DFT results

[DFT (r2SCAN)] PtSiP (P21): volume = 16.2 Å³/atom